DFT results

Q: What does RPBE on r2SCAN geometries give for an added Na atom in a-Ti₃₈B₂₅N₃₇ (starting positions at the largest voids, after relaxation, mean over sites) (remark: not checked against measurements; a learned potential made the glass)?
A: The E_sol (ref. bulk Na) is 0.65 eV.

Q: What does RPBE on r2SCAN geometries give for an added Zr atom in a-Ru₅₀Zr₅₀ (starting positions at the largest voids, after relaxation, mean over sites) (remark: not checked against measurements; a learned potential made the glass)?
A: The E_sol (ref. bulk Zr) is 0.02 eV.

Task: estimate the optB86b-vdW on r2SCAN geometries result for Si on the Au site in AuAl₂ [Fm-3m] (remark: not checked against measurements).
Answer: defect formation energy of dissolved Si, chemical potentials fixed by bulk Si and bulk Au 1.48 eV

Task: estimate the PBEsol on r2SCAN geometries result for In on the Ti site in TiSi₂ [Cmcm] (rich limits from the elemental reference phases or the onset of spontaneous vacancy formation, neglecting secondary compound phases) (remark: not checked against measurements).
Answer: heat of solution of bulk indium at the Ti-rich limit 5.74 eV and heat of solution of bulk indium at the Si-rich limit 3.72 eV

Task: estimate the PBEsol on r2SCAN geometries result for Na on the Al site in ScAl [Pm-3m] (rich limits from the elemental reference phases or the onset of spontaneous vacancy formation, neglecting secondary compound phases) (remark: not checked against measurements).
Answer: heat of solution of bulk sodium at the Sc-rich limit 0.97 eV and heat of solution of bulk sodium at the Al-rich limit 1.90 eV

Q: What does r²SCAN give for Cd on the Pd site in Pd₂Si [P-62m] (lowest-energy inequivalent site, rich limits bounded by the elemental phases or spontaneous vacancy formation, competing compounds not considered) (remark: not checked against measurements)?
A: The heat of solution of bulk cadmium at the Pd-rich limit is 1.06 eV and the heat of solution of bulk cadmium at the Si-rich limit is 0.02 eV.

Task: estimate the PBEsol on r2SCAN geometries result for an added Mo atom in a-Ru₄₆W₂₈N₂₆ (starting positions at the largest voids, after relaxation, mean over sites) (remark: not checked against measurements; a learned potential made the glass; an estimate, as the glass settled further at some sites).
Answer: E_sol (ref. bulk Mo) 0.06 eV

Task: estimate the HSE06 on r2SCAN geometries result for an added Pt atom in a-InGaZnO₄ (+2 charge state, Fermi level at the middle of the gap, averaged over supercells using the most stable site in each) (remark: not checked against measurements; a learned potential made the glass).
Answer: E_sol vs. isolated Pt atom -5.21 eV